Calculated properties

Task: estimate the r²SCAN+rVV10 result for isolated Ti(ads) on biaxially strained Ag(111) (ε = −1.5%, compressive).
Answer: nearest-neighbor Ag distance at the saddle point of the minimum-barrier hop 2.67 Å, height above the topmost atom of the clean surface at the saddle point of the lowest-barrier hop 2.09 Å, Bader charge at the transition state for the most favourable hop 0.83 e and absolute Hirshfeld spin moment of the adatom at the saddle point of the easiest hop 2.43 μ_B